DFT results

crystal	symmetry	functional	result
monoclinic As6 Cd2 Ge3 Mg1	C2	r2SCAN+SOC	cell volume per atom 25.1 Å³ per atom
hexagonal B1 Ir3 Na1	P6/mmm	PET-OMAD-S (machine-learned potential)	arithmetic mean of the Voigt and Reuss shear moduli 38.02 GPa; Young's modulus (Voigt–Reuss–Hill average) 107.6 GPa; second-order elastic constant C11 306.7 GPa; second-order elastic constant C12 142.1 GPa; second-order elastic constant C13 144.7 GPa; second-order elastic constant C33 456.7 GPa